Formula & Symmetry & Method & Hole effective mass mh* harmonically averaged over directions [m₀] \\
\hline
Be₂Mg₃Se₅ & R3m, no. 160 & LAK & 0.686 \\